- cobalt metal, film with its surfaces parallel to the (0001) planes, about 12 Å thick, with Ir for the outermost Co: DFT (LDA) DOS within ~0.2 eV of E_F 1.172 states/eV per atom, spin polarization near the Fermi level -16.87 %, largest atomic spin magnetic moment 1.659 μB
- SSeSn (space group Cm): r2SCAN+D3(BJ) unit cell dimension a 13.80 Å, cell length b 3.745 Å, unit-cell edge length c 8.954 Å, density ρ 5.141 g/cc, mean nearest-neighbor separation 2.614 Å, interaxial angle β in the conventional cell 105.7 deg